Relaxed structures from a DFT study of the reaction SiH4* → SiH3* + H* on Si-terminated Mo3Si(110) precovered with 7.4 Br per nm²

They can include metastable forms and reference structures, such as a clean host or a free molecule. Learned potentials proposed many of the starting structures, and made any amorphous part.

A slab (Br10Mo48Si24), relaxed in rev-vdW-DF2 with the first 32 atoms held:
82
Lattice="11.9807 0 0 -3.9936 11.2955 0 0 0 22.5" pbc="T T F"
Si 5.99 0 6
Si 9.984 1.412 6
Si 1.997 2.824 6
Si 5.99 4.236 6
Si -1.997 5.648 6
Si 1.997 7.06 6
Si 5.99 8.472 6
Si -1.997 9.884 6
Mo 0.499 0.706 6.865
Mo 3.494 0.706 6.865
Mo -0.499 3.53 6.865
Mo 8.486 3.53 6.865
Mo 4.493 6.354 6.865
Mo 7.488 6.354 6.865
Mo 0.499 9.178 6.865
Mo 3.494 9.178 6.865
Mo 7.987 0.706 7.729
Mo 5.99 2.118 7.729
Mo 3.994 3.53 7.729
Mo 1.997 4.942 7.729
Mo 0 6.354 7.729
Mo -1.997 7.766 7.729
Mo 7.987 9.178 7.729
Mo 5.99 10.589 7.729
Mo 1.498 2.118 8.594
Mo 10.483 2.118 8.594
Mo 6.489 4.942 8.594
Mo 9.485 4.942 8.594
Mo 2.496 7.766 8.594
Mo 5.491 7.766 8.594
Mo -1.498 10.589 8.594
Mo 1.498 10.589 8.594
Si 3.991 1.419 9.422
Si 7.977 2.81 9.45
Si 0.01 4.25 9.45
Si 3.996 5.641 9.422
Si 7.983 7.066 9.428
Si -0.014 8.487 9.432
Si 4.008 9.868 9.432
Si -3.989 11.289 9.429
Mo 9.439 0.619 10.316
Mo 6.536 0.769 10.338
Mo 5.455 3.447 10.317
Mo 2.532 3.613 10.318
Mo 1.452 6.29 10.339
Mo -1.452 6.44 10.316
Mo -2.594 9.086 10.37
Mo 6.587 9.27 10.37
Mo 1.993 0.702 11.107
Mo -0.004 2.117 11.149
Mo 9.984 3.53 11.077
Mo 7.991 4.942 11.148
Mo 5.995 6.358 11.107
Mo 3.964 7.748 11.098
Mo 1.997 9.178 11.143
Mo 0.03 10.607 11.098
Mo 4.402 1.945 12.047
Mo 3.586 5.116 12.047
Mo -0.361 7.899 12.031
Mo 4.353 10.456 12.033
Mo 7.539 2.246 12.121
Mo 0.448 4.813 12.123
Mo 8.294 7.496 12.237
Mo 7.679 10.858 12.236
Si 9.957 1.427 12.672
Si 2.005 2.899 12.707
Si 5.982 4.162 12.707
Si -1.97 5.632 12.672
Si 5.952 8.451 12.659
Si -1.957 9.905 12.659
Si 6.013 0.043 12.855
Si 1.973 7.019 12.856
Br 3.174 1.957 14.54
Br 4.816 5.106 14.54
Br -0.89 8.947 14.503
Br 4.882 9.406 14.504
Br 8.784 2.088 14.616
Br -0.795 4.974 14.616
Br 8.068 7.293 14.756
Br 7.907 11.058 14.756
Br 2.125 7.246 15.145
Br 1.869 11.109 15.145
